Simulation summary

DFT-HSE06 gives one Cl adatom on the S-terminated face of free-standing Janus MoSSe monolayer (2H phase) (remark: such sites, shapes and spins missed their lab check) a net spin moment (charge +1) of 0.0 μB, a distance from the Cl atom to its nearest neighbour, S (charge +1) of 2.01 Å, a height of the Cl atom above the sheet's outer atomic plane (charge +1) of 1.90 Å, a Bader charge of the Cl atom (charge +1) of -0.15 e, a net spin moment (charge 0) of 1 μB and a distance from the Cl atom to its nearest neighbour, S (charge 0) of 2.43 Å.
HSE06 ΔSCF on r2SCAN geometries gives an O atom (neighbours Ga at 1.84 Å (which has 4 O), Zn at 1.97 Å (3 O), In at 2.08 Å (4 O); 2.7 Å from the defect) at an O vacancy holding one H (charge +1; as H on metal; the missing O was bonded to 2 In and 1 Zn; nearest metals In at 2.0 Å, Zn at 2.1 Å, In at 2.1 Å, Zn at 2.9 Å and Ga at 3.6 Å) in amorphous multicomponent oxide with In, Ga and Zn cations in a mole ratio of 2:1:2 (remark: not checked against measurements; a learned potential made the glass; without the cell's charged background, about 0.2 eV higher per unit of positive charge) a core-level O 1s binding-energy shift (relative to its element's mean in the defect-free film) of 0.32 eV.
PBEsol ΔSCF on r2SCAN geometries gives an N atom (bonded to 6 Ti at 2.10 to 2.15 Å; 3.0 Å from the defect's centre; 2.2 Å into the electrode from the electrode's other outer plane) at an N vacancy (4.3 Å into the electrode from the electrode's outer plane) in a stack of amorphous Al2O3 between TiN(001) electrodes with 5.2 more O per nm² (remark: atoms' shifts narrowly missed their lab check; one small model of the interface; the stack has a lower, rebuilt form) a core-level N 1s binding energy (from the Fermi level, calibrated to one measured line) of 397.35 eV, a core-level N 1s binding-energy shift (relative to the mean line inside the electrode without the defect) of -0.15 eV, an initial-state part of the N 1s shift (relative to the mean line inside the electrode without the defect) of -0.13 eV and a final-state (screening) part of the N 1s shift (relative to the mean line inside the electrode without the defect) of -0.02 eV.
RPBE gives an individual platinum atom adsorbed on W(110) bearing a (2×1) adlayer of oxygen in threefold-coordinated hollows at half-monolayer coverage (unreacted with the surface) (remark: the same calculation in r2SCAN+rVV10 missed its lab check) a binding energy against the free atom (positive if bound) of 4.71 eV.
DFT-r2SCAN predicts that polar orthorhombic (Pca21) Hf<sub>0.5</sub>Zr<sub>0.5</sub>O<sub>2</sub> with Sc on 3.12% of the cation sites and F on 1.56% of the anion sites (stress-free, one quasi-random Zr16Hf15ScO63F cell, uniform polarization reversal with oxygen crossing the cation planes, through Pbcm) (remark: the same calculation in r2SCAN+rVV10 missed its lab check; real films switch at far lower fields) has an intrinsic coercive field from the path's steepest slope (forward) of 16.0 MV/cm and an intrinsic coercive field from the path's steepest slope (backward) of 16.0 MV/cm.
r2SCAN+rVV10 gives lone rhenium atom on a free-standing one-layer 1H-WSe<sub>2</sub> membrane with a top-side Se vacancy dimer (where it lands from below) (remark: this method missed its lab check) a height above the sheet's mid-plane of -0.28 Å.
ωB97M-V//ωB97X-D3(BJ) gives the gas-phase dissociation Ni(dmae)2⁻ → Ni(dmae)⁻ + dmae (dmae: 2-dimethylaminoethoxo) (remark: not checked against measurements; a ground state's spin is unsure) a dissociation energy at 0 K of 4.32 eV.
PBEsol + Kubo-Greenwood gives randomly placed Sb atoms on Mo sites in Mo (molybdenum) (space group No. 229) (12.0 per 100 lattice sites, atoms at rest, averaged over directions) a residual resistivity of 99.8 μΩ cm and a residual resistivity per defect concentration of 8.3 μΩ cm per % of sites.
rev-vdW-DF2 predicts that the reaction Ni(tmeda)Cl2* → Ni(tmeda)Cl* + Cl* on Ni/Si-terminated NiSi(111) precovered with 2.6 H per nm² (1.54 nm² cell, tmeda: tetramethylethylenediamine) has a Ni-Cl distance in the transition state (breaking bond) of 3.23 Å, a magnitude of the transition state's imaginary frequency (rigid slab) of 43 cm-1, a net Bader charge on the adsorbate in the transition state of -0.61 e and a zero-point correction to the forward barrier of 0.00 eV.
DD-PBE0 on HSE06 geometries gives a boron-for-aluminum substitution complexed with a calcium-for-aluminum substitution in w-aluminum nitride (charge 0, spin 1/2, about Cs symmetry, nucleus: N with 3 Al at 1.91 to 1.92 Å, with the most spin) an isotropic ¹⁴N hyperfine coupling a of 24.6 MHz, an axial ¹⁴N hyperfine coupling b (A∥ = a + 2b) of 37.1 MHz, a quadrupole coupling eQVzz/h of ¹⁴N of 5.65 MHz and a net spin on the atom (in its Voronoi cell) of 0.821 electrons.
rev-vdW-DF2 predicts that the transition state for diffusion of P into the stepped Ru(10-15) surface (1.0 P atoms/nm², between its most stable site on the surface and that 2.15 to 4.3 Å deep) has a height of P above the clean surface's top atoms of -4.14 Å, a distance from P to the nearest Ru of 2.11 Å and a Bader charge of P of 0.19 e.
DFT-r2SCAN predicts that polar orthorhombic (Pca21) ZrO2 (clamped to the polar phase's (101) plane at -2% biaxial strain, in its own lowest orientation) (remark: not checked against measurements) has an energy relative to the polar Pca21 film of 0.0 meV per formula unit.
r2SCAN+rVV10//rev-vdW-DF2 predicts that CH<sub>3</sub> adsorbed on Al-terminated θ-CuAl<sub>2</sub>(001) precovered with 2.2 dimethylaminopropoxide groups per square nanometre (1.83 nm² cell, dmap: 1-dimethylamino-2-propoxide) (remark: the same calculation in rev-vdW-DF2 missed its lab check on clean surfaces; the surface itself rearranges; the clean surface's cell may differ in width) has a change in adsorption energy from the clean surface (positive if weaker) of 0.07 eV.
PBEsol on r2SCAN geometries gives one additional Ir atom in an amorphous SiOₓ network with x = 1.75 (mean over cells' lowest sites) (remark: not checked against measurements; the glass is a bond-switching model) a transition level above valence band (+1/-1) of 1.91 eV.
rev-vdW-DF2//r2SCAN+rVV10 gives the etch reaction ZnF2(s) + 2 N2H4(g) → ZnF2(N2H4)2(g) of crystalline ZnF<sub>2</sub> (space group P42/mnm) (remark: only r2SCAN+rVV10 has a lab check's verdict) an overall reaction energy per atom removed of 0.26 eV.
DFT-HSE06 predicts that a selenium-for-oxygen substitution in ferroelectric lithium tantalate (space group No. 161) has a distance from the Se atom to its nearest neighbour, O (charge +4) of 1.79 Å, a displacement of the Se atom from the lattice site (charge +4) of 1.62 Å, a distance from the Se atom to its nearest neighbour, O (charge +2) of 1.84 Å, a displacement of the Se atom from the lattice site (charge +2) of 0.77 Å, a distance from the Se atom to its nearest neighbour, Li (charge 0) of 2.24 Å and a displacement of the Se atom from the lattice site (charge 0) of 0.49 Å.
DFT-PBEsol predicts that the A step (close-packed, with a square microfacet) on the (111) surface of Ni (space group Fm-3m) (unreconstructed, one layer high, from the vicinal (112) surface with terraces 5.7 Å wide) (remark: such dipoles came out smaller than the few measured ones) has a step dipole moment per period (positive if it lowers the work function) of 0.127 D.
optB88-vdW//rev-vdW-DF2 predicts that the reaction Al(acac)I2* → Al(acac)I* + I* on Al/Cu-terminated η2-CuAl(001) (axes b < c < a) (acac: acetylacetonate) (remark: the same calculation in rev-vdW-DF2 missed its lab check) has an activation barrier from the adsorbed reactant of 0.06 eV and an energy of the transition state relative to the gas-phase reactant of -2.53 eV.
rev-vdW-DF2 predicts that an ordered monolayer of the thiol C11H22S (R-SH → RS* + ½ H2, R = undec-10-enyl) on unmodified silver (111) (4.63 molecules per nm², 1 per cell) (remark: not checked against measurements) has a work function of the uncoated surface of 4.77 eV.
HSE06 ΔSCF on r2SCAN+rVV10 geometries predicts that a surface O atom (bonded to H and Hf, and to Zr of the adsorbate; 0.4 Å above the adsorbate-free surface's top heavy atom) beside reacted Zr(NMe2)4 (turned into C8H26N4Zr (with H2 from the slab, on O)) on surface-hydroxylated m-HfO<sub>2</sub>(001) (7.6 OH_br/nm²) (coverage 0.95 per nm²) (remark: its lab check passed, but had no case like this; other products may be lower) has a core-level O 1s binding energy (from the vacuum level of the adsorbate-free surface, calibrated to one measured line) of 536.74 eV and a core-level O 1s binding-energy shift (relative to the substrate's own line) of 1.43 eV.
r2SCAN with HSE06 band edges gives a phosphorus-for-selenium substitution in Zn<sub>3</sub>MgSe<sub>4</sub> (space group No. 215) (an ordered alloy) (remark: this method missed its lab check) a lowest stable charge of -1 e.
PBE0-D3(BJ) on r2SCAN+rVV10 geometries gives the reaction Si-H + NH3 → Si-NH2 + H2 of one molecule with one Si-H bond in silicon-rich amorphous SiN:H containing 13 at.% hydrogen (modeled as Si<sub>52</sub>N<sub>56</sub>H<sub>16</sub>) (at one 1.49 Å bond picked for a low product, with the attacked Si bonded to 1 H, 2 N and 1 Si, and the leaving H to 1 Si) (remark: the glass is a bond-switching model) a theoretical gap of the cell at Γ (before the molecule comes) of 4.08 eV, a theoretical gap of the cell at Γ (with the molecule beside it, before it reacts) of 4.13 eV, a theoretical gap of the cell at Γ (at the transition state) of 4.12 eV and a theoretical gap of the cell at Γ (in the product) of 4.08 eV.
DFT-PBEsol gives Rh on Ta's site at the 1/2⟨111⟩ 71° mixed dislocation in Ta (tantalum) (space group No. 229) (Burgers vector 1/2⟨111⟩, line along ⟨111⟩, glide plane (110), one defect per 8.5 Å of line) a distance from Rh to its nearest atom (in the bulk) of 2.81 Å and a Löwdin charge of Rh (in the bulk) of 0.25 e.
r2SCAN with a full core hole gives an O atom (of a hydroxyl; neighbours Zn at 2.06 Å (which has 4 O), Zn at 2.07 Å (4 O), In at 2.18 Å (6 O); H at 0.979 Å; 0.98 Å from the defect) at interstitial H (charge +1; as a hydroxyl; nearest metals Zn at 2.3 Å, Zn at 2.5 Å, Zn at 2.5 Å, Zn at 2.5 Å and In at 2.6 Å) in non-crystalline In-Zn oxide of metal composition In:Zn = 1:3 (1 eV broadening, energy scale calibrated to ZnO's measured peak) (remark: such values missed their lab check; a learned potential made the glass) an onset of the O K-edge absorption (where the cross-section reaches 0.25 Mb) of 533.61 eV, a centroid of the O K-edge absorption (over 528 to 548 eV) of 539.22 eV, a peak energy of the O K-edge absorption (1st of 2 peaks) of 535.5 eV and a peak energy of the O K-edge absorption (2nd of 2 peaks) of 537.4 eV.
PBEsol (partly with r2SCAN force constants) + T-matrix gives a ruthenium-for-carbon substitution in 4H-silicon carbide (4H polytype, quasi-cubic (k) C site, neutral) (remark: not checked against measurements; from a small supercell, whose images affect the defect strongly) a lowest resonant phonon-scattering frequency (sharp or broad, from the scattering phase shifts) of 1.9 THz.
r2SCAN+rVV10 gives the band of the rock of CH2 bonded to two C (mixed with the rock of CH2 bonded to C and N; the higher in wavenumber of 2 such; 2 modes per cell) at the reacting site after the step O-H* + SiMe3(NC4H8) → O-SiMe2(NC4H8)* + CH4 on amorphous SiO2 with 4.1 OH per nm² (1.5 nm² cell) (remark: such values missed their lab check in r2SCAN+rVV10; one small patch, and a learned potential made the glass; the product may have lower forms) a harmonic wavenumber (intensity-weighted mean) of 857 cm-1.
r2SCAN + T-matrix and Boltzmann transport gives Mn on Zn's site in wurtzite ZnO (space group P63mc) (neutral, 5 unpaired electrons, averaged over directions) (remark: this method missed its lab check; leaves out scattering by the defect's spin or reorientation) a lattice thermal conductivity at 300 K (1e17 defects/cm³) of 48.1 W/(m K), a lattice thermal conductivity at 300 K (1e18 defects/cm³) of 48.1 W/(m K), a lattice thermal conductivity at 300 K (1e19 defects/cm³) of 47.8 W/(m K), a lattice thermal conductivity at 300 K (1e20 defects/cm³) of 45.7 W/(m K) and a lattice thermal conductivity at 300 K (1e21 defects/cm³) of 34.4 W/(m K).
DFT-PBEsol predicts that polar orthorhombic (Pca21) Hf0.5Zr0.5O2 with Zn on 6.25% of the cation sites and W on 6.25% of the cation sites (stress-free, one quasi-random Hf14Zr14Zn2W2O64 cell, uniform polarization reversal with the polar and spacer layers swapping roles) (remark: not checked against measurements; another path to the same state is lower) has a switching barrier of 72.1 meV per formula unit.
HISS predicts that an interface-adjacent H interstitial at the coherent In<sub>0.5</sub>Ga<sub>0.5</sub>As/InP(001) heterointerface (1.1 Å into the InP from interface 1, bonded to 1 P at charge +1, bonded to 2 In at charge -1) (remark: one site in one model; a metastable level in HSE06; the same calculation in HSE06 missed its lab check) has a transition level above valence band of In0.5Ga0.5As (0/-1) of 0.68 eV.
DFT-r2SCAN predicts that a technetium-for-indium substitution in cubic indium oxide (on the In site with 6 O neighbours at a mean 2.19 Å, net spin 2 μB at charge +2 and 3 μB at charge +1, in a metastable form at charge +1) (remark: the host also self-traps holes; such energies were too low in their lab check) has a vertical emission energy if radiative (hole capture at charge +1) of 0.21 eV.
ωB97M-V/SMD//B3LYP-D4 predicts that Ta–O bond cleavage in TaO(OH)<sub>2</sub>-OTaO(OH)<sub>2</sub> (a cluster model of Ta<sub>2</sub>O<sub>5</sub>) by HF<sub>2</sub>⁻ in aqueous solution (6 further explicit waters, etchant at 1 mol/L, a path on which the metal first binds the new group) (remark: this method missed its lab check; includes the metal's uptake of water; the metal may hold too few waters; forms with a further bridge, which can be much lower, were left out) has a Gibbs energy of the reactant complex relative to the separated reactants (25 °C) of -113.1 kJ/mol, a Gibbs energy of the first transition state relative to the separated reactants (Ta-F forms, 25 °C) of -70.8 kJ/mol, a Gibbs energy of the first intermediate relative to the separated reactants (with the bond whole and a new group other than water on the metal, 25 °C) of -133.7 kJ/mol, a Gibbs energy of the second transition state relative to the separated reactants (Ta-F forms and 2 H transfers, 25 °C) of -94.3 kJ/mol, a Gibbs energy of the second intermediate relative to the separated reactants (with the bond whole and a new group other than water on the metal, 25 °C) of -172.0 kJ/mol and a Gibbs energy of the third transition state relative to the separated reactants (H transfer, 25 °C) of -129.1 kJ/mol.
TASK predicts that N on O's site near the interface of amorphous Al2O3 on amorphous InGaZnO4 (0.6 Å into the amorphous InGaZnO4 from interface 2) (remark: one site in one model; one charge is only metastable; the glass itself may hold the carrier; includes a wider rearrangement of the stack; an unsure charge correction; the same calculation in HSE06 missed its lab check) has a transition level above valence band of amorphous InGaZnO4 (+2/+1) of -0.70 eV.